Computed values

Calculations on Sm replacing Sr (SmSr) in SrSc2(SeO3)4 (space group P-1, no. 2) with r2SCAN with HSE06 band edges (remark: 4f levels left out) yield a transition level above valence band (+1/-1) of 3.28 eV, a transition level below conduction band (+1/-1) of 2.35 eV, a transition level above valence band (-1/-3) of 3.90 eV and a transition level below conduction band (-1/-3) of 1.73 eV. With r2SCAN with HSE06 band edges, we obtain for Si replacing Ga (SiGa) in monoclinic GaAlO3 (space group C2/m, no. 12) (at the allowed chemical potentials that minimize its formation energy) a formation energy with Fermi level at valence band top (charge +1) of -3.02 eV and a formation energy with Fermi level at valence band top (charge 0) of 2.06 eV. Calculations on the (0001) MgInGaF6 surface (space group P312, no. 149) (a half-occupied layer of In termination above 3 F) with r2SCAN yield a surface energy of 0.1 J/m². With r2SCAN with HSE06 band edges, we obtain for F on O's site in wolframite-type InVO4 (space group P2/c) (site 4g at 0.29 0.4 0.04) (remark: further charges may be stable) a zero phonon line (hole capture at charge 0) of 2.56 eV, a relaxation energy (hole capture at charge 0) of 0.64 eV, a mean phonon energy (hole capture at charge 0) of 77 meV, a lower bound on the Huang Rhys factor (hole capture at charge 0) of 8.3, a classical barrier to nonradiative capture (hole capture at charge 0) of 1.44 eV and an emission peak if radiative (hole capture at charge 0) of 1.92 eV.